## O vacancy near the interface of a SiO₂ layer on top of Si₃N₄, 1.4 Å into the amorphous SiO2 from interface 2, at a site bonded to 2 Si
HSE06 results
remark: one site in one model; shallow levels aren't counted; the defect moves or rebonds away from this site
q(EF = E_VBM), a-Si₃N₄: 2 e
thermodynamically stable charge state for EF at the a-Si₃N₄ CBM: 0.00 e